First-principles data

With r2SCANh, we obtain for Li$_{2}$ZnBe$_{2}$Se$_{4}$ (#115) a magnetic moment of 0.00 μB/atom.